RPBE//rev-vdW-DF2 predicts that the reaction Mo(N(CH3)2)2(NH3)* → Mo(N(CH3)2)2(NH2)* + H* on Mo/N-terminated β-Mo2N(001) (remark: this method puts whole depositions too far uphill) has a ΔE of reaction with adsorbates at infinite separation of -0.45 eV.
PBEsol on rescaled r²SCAN geometries gives a free-standing 0.87 nm diameter [100] nanowire of Ag (Fm-3m) (14 atoms per repeat) (remark: not checked against measurements) a per-atom excess energy E$_{exc}$ vs. bulk (0 K) of 0.616 eV/atom and an excess energy normalized by the nominal surface area at 0 K of 1.27 J/m².
HSE06 on r²SCAN geometries gives an O atom (bonded to 3 In; 3.28 Å from the defect) at an O vacancy holding two H (charge +2; as one H on metal and a hydroxyl; the missing O was bonded to 2 In, 1 Ga and 1 Zn; nearest metals Zn at 1.9 Å, In at 2.2 Å, Ga at 2.4 Å, In at 2.6 Å and Zn at 3.2 Å) in amorphous indium gallium zinc oxide with an atomic ratio of In:Ga:Zn = 2:1:2 (remark: such values missed their lab check; a learned potential made the glass) a C_Q(¹⁷O) of 5.35 MHz.
r2SCAN predicts that In-doped 4H-SiC (P6₃mc, 1.0×10²¹ cm⁻³, 2.08% of C sites substituted) (periodically repeated neutral dopants, h site coordinated by 4 Si, r2SCAN lattice constants of the pristine host, site symmetry 3m, no SOC) (remark: not checked against measurements; another form is close in energy, and other methods may prefer it) has an indium character of the conduction band edge of 3.8 % and an energy of the minority-spin conduction band edge relative to the majority-spin edge of 0.015 eV.
r2SCAN predicts that an In atom (bonded to 4 O; 3.31 Å from the defect) at interstitial H (charge -1; as H on metal; nearest metals In at 1.8 Å, Ga at 2.7 Å, Zn at 2.8 Å, Ga at 3.1 Å and In at 3.3 Å) in InGaZnO$_4$ (amorphous, low density, 4.75 g/cm³) (remark: not checked against measurements; a learned potential made the glass; usually not the lowest form at this charge; without the cell's charged background, about 0.2 eV higher per unit of positive charge; with the core hole its sign may differ) has an initial-state In 1s core-level binding energy shift relative to the In average in the defect-free film of 0.25 eV and a defect-induced initial-state shift in the In 1s binding energy of the same atom of 0.03 eV.
transition-state theory on r²SCAN+rVV10 gives MoOCl4 adsorbed on a full inhibitor layer of pyridine (bound by pyridine → C5H4N* + ½ H2; 4.5 per nm²), less one molecule per cell, on clean (100) surface of TiN (1.78 nm² supercell) (remark: not checked against measurements; with estimated vibrations) an Arrhenius activation energy E$_a$,des for desorption of the intact molecule, T = 400 °C of 2.92 eV, a log10(A$_{des}$ / s⁻¹) for molecular desorption at 400 °C of 18.3, a common logarithm of k$_{des}$ in s⁻¹ for the molecularly adsorbed species leaving intact at 250 °C of -9.9, a common logarithm of k$_{des}$ in s⁻¹ for the molecularly adsorbed species leaving intact at 400 °C of -3.5 and a common logarithm of k$_{des}$ in s⁻¹ for the molecularly adsorbed species leaving intact at 550 °C of 0.4.
scalar-relativistic MP2 predicts that an isolated system of one neutral molybdenum atom and one neutral platinum atom (lowest-energy state found, with respect to the isolated atoms) (remark: not checked against measurements) has a V(r = 0.4 Å) of 7506.6 eV, a V(r = 0.45 Å) of 5226.6 eV, a V(r = 0.5 Å) of 3702.1 eV, a V(r = 0.6 Å) of 2003.6 eV, a V(r = 0.7 Å) of 1157.7 eV and a V(r = 0.8 Å) of 680.6 eV.
HSE06 predicts that F substituting for N (F$_{\mathrm{N}}$) in hexagonal GaN (M$_{tot}$ = 0 μ_B at q = +2, M$_{tot}$ = 1 μ_B at q = +1) (remark: one charge is never the lowest (negative U)) has a (+2/+1) thermodynamic transition level above the valence band edge of 2.90 eV and a (+2/+1) thermodynamic transition level below the conduction band edge of 0.31 eV.
r²SCAN+rVV10 gives polar o-ZrO$_2$ co-doped on the cation sublattice with In (3.12%) and Ta (3.12%) (zero stress, single Zr$_{30}$InTaO$_{64}$ SQS, single domain, axis 1 ∥ long axis, axis 3 ∥ P (fluorite reference)) (remark: not checked against measurements) a piezoelectric coefficient d$_{33}$ of -2.6 pm/V, a piezoelectric coefficient d$_{31}$ of -3.1 pm/V, a piezoelectric coefficient d$_{32}$ of -2.9 pm/V, a piezoelectric coefficient d$_{15}$ of -3.1 pm/V, a piezoelectric coefficient d$_{24}$ of 8.3 pm/V and a film piezoelectric modulus d33,f under substrate clamping, along c of -4.50 pm/V.
r2SCAN gives the S-Ge pair (S$_{\mathrm{Si}}$–Ge$_{\mathrm{Si}}$) in diamond cubic Si (Fd-3m, #227) (charge state +2) (remark: such values missed their lab check; one k-point can split like atoms by about 0.3 eV; the frozen core may make Si's shifts 10 to 20% too large) an initial-state Si 2p core-level binding-energy shift relative to the perfect crystal, averaged over 3 atoms 3.0 Å from the defect center of 0.71 eV, an initial-state Si 2p core-level binding-energy shift relative to the perfect crystal, averaged over 3 atoms 3.1 Å from the defect center of 1.57 eV, an initial-state Si 2p core-level binding-energy shift relative to the perfect crystal, averaged over 4 atoms 4.0 Å from the defect center of 0.64 eV, an initial-state Si 2p core-level binding-energy shift relative to the perfect crystal, averaged over 3 atoms 4.8 Å from the defect center of 0.49 eV and an initial-state Si 2p core-level binding-energy shift relative to the perfect crystal, averaged over 3 atoms 4.9 Å from the defect center of 0.60 eV.
PBEsol on rescaled r²SCAN geometries gives one B atom captured by the Ti monovacancy in intermetallic TiAl (P4/mmm, #123) (B with 4 Ti and 8 Al neighbors, incl. Ti vacancy formation, μ_B from B$_2$H$_6$ with H$_2$ as product, μ_Ti from pure Ti) (remark: not checked against measurements; run without spin, though r2SCAN would give the crystal moments) a heat of solution without zero-point correction of 1.73 eV.
scalar-relativistic LDA predicts that an isolated system of one neutral calcium atom and one neutral gold atom (lowest-energy state found, with respect to the isolated atoms) (remark: not checked against measurements) has a V(r = 0.7 Å) of 688.5 eV, a V(r = 0.8 Å) of 404.9 eV, a V(r = 0.9 Å) of 245.5 eV, a V(r = 1 Å) of 153.1 eV, a V(r = 1.1 Å) of 97.09 eV and a V(r = 1.2 Å) of 61.83 eV.
LDA predicts that TiO$_2$ (anatase, 8 f.u.) with Y on 2 of the Ti sites and F on 2 of the O sites (energetically most favorable arrangement found, stress-free cell (P-1), referred to ideal anatase axes with a ≤ b, mechanically clamped single-domain response at 0 K) (remark: the same calculation in r2SCAN+rVV10 missed its lab check; the anatase cell is partly reconstructed) has a large-signal ε$_r$ (E ∥ b, ±1 MV/cm) of 56.6, an induced polarization ΔP along b at E = 1 MV/cm of 4.93 μC cm⁻² and a b-axis energy storage density (ESD) at 1 MV/cm of 2.43 J/cm³.
rev-vdW-DF2 predicts that the step in which adsorbed CH$_3$C(C)C(CH$_3$)O and adsorbed O react to give adsorbed CH$_3$C(C)C(CH$_2$)O and adsorbed OH on Ru(0001) (remark: the barrier may be too low, as DFT didn't follow the whole path) has a stretched C-H bond length in the TS geometry (bond breaking) of 1.65 Å, a transition-state H–O distance for the bond being formed of 1.09 Å, a transition-state imaginary-mode wavenumber with immobile slab atoms, sign dropped of 284 cm^-1, a net Bader charge of the adsorbate at the transition state of -1.55 e and a ΔE$_{ZPE}$‡ for the forward reaction of -0.13 eV.
r²SCAN + T-matrix and Boltzmann transport predicts that Cr on B's site in cubic BAs (F-43m) (charge +1, 2 unpaired electrons, no free-carrier scattering, 1e20 defects/cm³) (remark: this method missed its lab check on dopants that give free carriers; leaves out scattering by the defect's spin or reorientation) has an average phonon-defect relaxation rate 1/τ at 1.5 THz, mass mismatch only of 0.074 ns⁻¹, an average phonon-defect relaxation rate 1/τ at 2 THz, mass mismatch only of 0.26 ns⁻¹, an average phonon-defect relaxation rate 1/τ at 3 THz, mass mismatch only of 1.9 ns⁻¹, an average phonon-defect relaxation rate 1/τ at 4 THz, mass mismatch only of 13 ns⁻¹, an average phonon-defect relaxation rate 1/τ at 6 THz, mass mismatch only of 14 ns⁻¹ and an average phonon-defect relaxation rate 1/τ at 8 THz, mass mismatch only of 5.9 ns⁻¹.
scalar-relativistic CCSD(T) predicts that an isolated system of one neutral silicon atom and one neutral indium atom (lowest-lying state found, classical elastic scattering, repulsive part of the interaction, vs. relative kinetic energy) (remark: not checked against measurements) has a momentum-transfer cross section at 100 eV of 3.82 Å², a momentum-transfer cross section at 300 eV of 2.34 Å², a momentum-transfer cross section at 1000 eV of 1.21 Å² and a momentum-transfer cross section at 3000 eV of 0.576 Å².
ωB97M-V//ωB97X-D3(BJ) gives the process SF$_3$Br(g) + e⁻ → SF$_3$(g) + Br⁺(g) + 2e⁻ (remark: not checked against measurements) a thermodynamic threshold energy at 0 K of 13.45 eV.
r²SCAN+rVV10 gives tetragonal (P42/nmc) ZrO2 with Y on 12.5% of the cation sites and F on 6.25% of the anion sites (stress-free, one quasi-random Zr28Y4O60F4 cell) (remark: this method missed its lab check) an energy relative to the polar orthorhombic Pca2_1 phase of 9.9 meV per formula unit.
r2SCAN gives the H-C pair (H$_{\mathrm{i}}$–C$_{\mathrm{O}}$) in bixbyite In$_2$O$_3$ (Ia-3, #206) (charge state +1) (remark: such values missed their lab check, which had only other elements) an initial-state In 3d core-level shift ΔE$_B$ with respect to the perfect crystal for the atom at 2.2 Å from the defect centre of 0.28 eV, an initial-state In 3d BE shift vs. pristine bulk (one atom at 2.4 Å from the defect center, lower-valued of 2 distinct environments there) of 0.29 eV, an In 3d BE shift vs. defect-free bulk in the initial-state approximation (single atom 2.4 Å from the defect centre, higher-valued of 2 environments at this distance) of 0.58 eV, an initial-state In 3d core-level shift ΔE$_B$ with respect to the perfect crystal for the atom at 3.0 Å from the defect centre of 0.70 eV, an initial-state In 3d core-level shift ΔE$_B$ with respect to the perfect crystal for the atom at 3.4 Å from the defect centre of 0.35 eV and an initial-state In 3d core-level shift ΔE$_B$ with respect to the perfect crystal for the atom at 4.5 Å from the defect centre of 0.64 eV.
r²SCAN+rVV10 predicts that vacancy-compensated Y-doped Pca2₁ Hf$_{0.5}$Zr$_{0.5}$O$_2$, Y on 6.25% of cation sites and vacancies on 1.56% of O sites (fully relaxed, one Hf$_{15}$Zr$_{15}$Y$_2$O$_{63}$ SQS, lowest unconstrained polarization switching pathway found for 32 f.u.) has a volume per cation site at the transition state of 33.81 Å^3 and a calculated band gap (at the transition state) of 4.21 eV.
r²SCAN + Landauer transport predicts that the junction of 4 hcp Ru(0001) monolayers sandwiched between bcc Mo(110) electrodes (stack listed bottom to top, 14:15:14 surface unit cells, maximum strain 1.8%, twist between close-packed rows of successive crystals 11° then 11°) (remark: this method missed its lab check on sharp joins of pure metals; an idealized interface) has a resistance-area product of 1.35 fΩ m², a mean electron reflectivity of 61.2 % and a G/A (Landauer) of 0.4541 ×10¹⁵ S/m².
HSE06 predicts that CaNi2Si2 (I4/mmm) (r2SCAN structure) has a ρ₀λ product along a (constant mean free path approximation) of 8.82 ×10⁻¹⁶ Ω m², a c-axis ρ₀λ figure of merit in the constant-mean-free-path approximation of 10.7 ×10⁻¹⁶ Ω m² and a ρ×λ figure of merit (constant mean free path, from the isotropic average of the conductivity tensor) of 9.38 ×10⁻¹⁶ Ω m².
rev-vdW-DF2 predicts that the reaction NH3* → NH2* + H* on Si-terminated NbSi2(10-12) (remark: not checked against measurements) has a ΔE of reaction with adsorbates at infinite separation of -0.83 eV.
ωB97M-V//ωB97X-D3(BJ) gives electron-impact cracking of SiFCl$_2$ gas to SiCl$_2$⁺ + F + 2e⁻ (remark: not checked against measurements) a thermodynamic threshold energy at 0 K of 14.09 eV.